{"compound": "cubic beryllium telluride", "space_group": "F-43m", "system": "+2.25% biaxial strain in the (001) plane, other dimensions held", "method": "GFN1-xTB (tight binding)", "energy relative to the unstrained cell [meV/atom]": 13.19, "mean in-plane stress, positive in tension [GPa]": 4.177}
{"compound": "wurtzite cadmium monosulfide", "system": "+0.5% biaxial strain in the (0001) plane", "method": "PBE+D3(BJ)", "energy relative to the unstrained cell [meV/atom]": 0.332, "mean in-plane stress, positive in tension [GPa]": 0.430}
{"compound": "alpha-quartz silicon(IV) oxide", "system": "+3% biaxial strain in the (0001) plane", "method": "non-SCC DFTB (tight binding)", "energy relative to the unstrained cell [meV/atom]": 4.988, "mean in-plane stress, positive in tension [GPa]": 2.036}
{"compound": "aluminium", "system": "-0.5% biaxial strain in the (110) plane", "method": "RPBE", "remark": "doubtful: the k-mesh, or the interpolation on it, may be too coarse", "energy relative to the unstrained cell [meV/atom]": -0.004, "mean in-plane stress, positive in tension [GPa]": -0.356}
{"compound": "hcp elemental lithium", "system": "+1.5% uniaxial strain along [0001]", "method": "revPBE+D3(BJ)", "remark": "doubtful: the k-mesh, or the interpolation on it, may be too coarse", "energy relative to the unstrained cell [meV/atom]": 0.200, "uniaxial stress, positive in tension [GPa]": 0.705}
{"compound": "alpha-elemental tin", "space_group": "Fd-3m", "system": "+1% biaxial strain in the (001) plane, other dimensions held", "method": "GFN1-xTB (tight binding)", "energy relative to the unstrained cell [meV/atom]": 2.698, "mean in-plane stress, positive in tension [GPa]": 1.204}
{"compound": "B1 strontium monosulfide", "system": "+4.5% shear strain between [001] and [110]", "method": "CHGNet 0.3.0 (machine-learned potential)", "energy relative to the unstrained cell [meV/atom]": 1.991, "shear stress [GPa]": 0.508}
{"compound": "Na3OCl", "space_group": "Pm-3m", "system": "+0.5% biaxial strain in the (001) plane", "method": "r2SCAN", "energy relative to the unstrained cell [meV/atom]": 0.265, "mean in-plane stress, positive in tension [GPa]": 0.455}
{"compound": "tetragonal ordered Sc₀.₅In₀.₅N", "space_group": "P-4m2", "system": "+1% biaxial strain in the (001) plane", "method": "PET-OMAD-S (machine-learned potential)", "energy relative to the unstrained cell [meV/atom]": 1.238, "mean in-plane stress, positive in tension [GPa]": 1.316}
{"compound": "L12 Ni3Ge", "space_group": "Pm-3m", "system": "+2.4% uniaxial strain along [111]", "method": "MACE-MPA-0 (machine-learned potential)", "energy relative to the unstrained cell [meV/atom]": 5.239, "uniaxial stress, positive in tension [GPa]": 6.038}
{"compound": "ferroelectric sodium nitrite", "system": "+2.25% shear strain between [010] and [100]", "method": "r2SCAN", "energy relative to the unstrained cell [meV/atom]": 0.202, "shear stress [GPa]": 0.209}
{"compound": "O3-sodium cobalt oxide", "space_group": "R-3m", "system": "+0.5% biaxial strain in the (0001) plane", "method": "PET-OMAD-S (machine-learned potential)", "energy relative to the unstrained cell [meV/atom]": 0.490, "mean in-plane stress, positive in tension [GPa]": 1.740}
{"compound": "2H-carborundum", "system": "+3% biaxial strain in the (0001) plane, other dimensions held", "method": "GFN1-xTB (tight binding)", "energy relative to the unstrained cell [meV/atom]": 30.81, "mean in-plane stress, positive in tension [GPa]": 13.65}
{"compound": "half-Heusler HfNiSn", "space_group": "F-43m", "system": "+3.6% biaxial strain in the (001) plane, other dimensions held", "method": "revPBE", "energy relative to the unstrained cell [meV/atom]": 44.83, "mean in-plane stress, positive in tension [GPa]": 9.118}
{"compound": "Li2CN2", "space_group": "I4/mmm", "system": "+1.8% shear strain between [100] and [001]", "method": "PBEsol", "energy relative to the unstrained cell [meV/atom]": 0.061, "shear stress [GPa]": 0.113}
{"compound": "Zr2N2S", "space_group": "P-3m1", "system": "+3% biaxial strain in the (0001) plane", "method": "r2SCAN", "energy relative to the unstrained cell [meV/atom]": 26.00, "mean in-plane stress, positive in tension [GPa]": 9.093}
{"compound": "zinc-blende AlP", "space_group": "F-43m", "system": "+1.2% shear strain between [110] and [001]", "method": "r2SCAN", "energy relative to the unstrained cell [meV/atom]": 0.620, "shear stress [GPa]": 0.810}
{"compound": "trigonal magnesium germanium nitride", "space_group": "P3m1", "system": "-0.75% biaxial strain in the (0001) plane", "method": "SevenNet-l3i5 (machine-learned potential)", "energy relative to the unstrained cell [meV/atom]": 1.356, "mean in-plane stress, positive in tension [GPa]": -2.397}
{"compound": "wurtzite AlN", "space_group": "P63mc", "system": "+2% biaxial strain in the (0001) plane, other dimensions held", "method": "PET-OMAD-S (machine-learned potential)", "energy relative to the unstrained cell [meV/atom]": 12.47, "mean in-plane stress, positive in tension [GPa]": 9.169}
{"compound": "MgZnO2", "space_group": "P-6m2", "system": "+2% uniaxial strain along [1-100]", "method": "PET-OMat-S (machine-learned potential)", "energy relative to the unstrained cell [meV/atom]": 1.504, "uniaxial stress, positive in tension [GPa]": 2.085}
{"compound": "tetragonal lithium calcium germanate", "space_group": "I-42m", "system": "+1.5% biaxial strain in the (001) plane", "method": "r2SCAN", "energy relative to the unstrained cell [meV/atom]": 2.130, "mean in-plane stress, positive in tension [GPa]": 2.756}
{"compound": "rock-salt ScAs", "space_group": "Fm-3m", "system": "+1% biaxial strain in the (001) plane", "method": "PET-OMAD-S (machine-learned potential)", "energy relative to the unstrained cell [meV/atom]": 2.679, "mean in-plane stress, positive in tension [GPa]": 2.102}
{"compound": "tetragonal HfSiC₂", "space_group": "P-4m2", "system": "+1.5% biaxial strain in the (001) plane, other dimensions held", "method": "PW91", "energy relative to the unstrained cell [meV/atom]": 6.635, "mean in-plane stress, positive in tension [GPa]": 5.147}
{"compound": "orthorhombic boron nitride", "space_group": "Fmm2", "system": "+1.5% biaxial strain in the (010) plane", "method": "LDA", "energy relative to the unstrained cell [meV/atom]": 12.95, "mean in-plane stress, positive in tension [GPa]": 15.87}
{"compound": "2H-zinc monosulfide", "system": "-3% biaxial strain in the (11-20) plane", "method": "Stillinger-Weber (force field)", "energy relative to the unstrained cell [meV/atom]": 13.66, "mean in-plane stress, positive in tension [GPa]": -4.159}
{"compound": "rhombohedral AlBNP", "space_group": "R3m", "system": "+1.5% shear strain between [1-100] and [0001]", "method": "PBE+D3", "energy relative to the unstrained cell [meV/atom]": 0.700, "shear stress [GPa]": 1.298}
{"compound": "tetragonal GaAl₂P₃", "space_group": "I-4m2", "system": "-0.8% uniaxial strain along [001]", "method": "GFN1-xTB (tight binding)", "energy relative to the unstrained cell [meV/atom]": 0.284, "uniaxial stress, positive in tension [GPa]": -0.527}
{"compound": "aluminium arsenide", "system": "-0.5% uniaxial strain along [111]", "method": "PET-OMat-S (machine-learned potential)", "energy relative to the unstrained cell [meV/atom]": 0.215, "uniaxial stress, positive in tension [GPa]": -0.599}
{"compound": "tetragonal B₂NAs", "space_group": "P-4m2", "system": "+1.5% uniaxial strain along [110]", "method": "revTPSS", "energy relative to the unstrained cell [meV/atom]": 2.082, "uniaxial stress, positive in tension [GPa]": 4.858}
{"compound": "tetragonal GaBAs₂", "space_group": "P-4m2", "system": "-1.2% biaxial strain in the (001) plane", "method": "LDA", "energy relative to the unstrained cell [meV/atom]": 3.095, "mean in-plane stress, positive in tension [GPa]": -2.365}
{"compound": "fluorite-type cobalt disilicide", "space_group": "Fm-3m", "system": "-3% uniaxial strain along [001]", "method": "GFN1-xTB (tight binding)", "energy relative to the unstrained cell [meV/atom]": 4.199, "uniaxial stress, positive in tension [GPa]": -3.464}
{"compound": "zinc-blende InP", "space_group": "F-43m", "system": "-0.75% biaxial strain in the (111) plane", "method": "PBE", "energy relative to the unstrained cell [meV/atom]": 1.499, "mean in-plane stress, positive in tension [GPa]": -1.008}